DFT results

| Formula | Theory | Interfacial energy [J/m2] |
|---|---|---|
| film of ZrSi on BAs (001) | DFT-r2SCAN | 0.668 |
| film of WSi2 on GaSb (110) | DFT-r2SCAN | 1.89 |
| film of YSi on GaAs (001) | DFT-r2SCAN | -0.959 |
| film of Ru on InAs (110) | DFT-r2SCAN | 1.20 |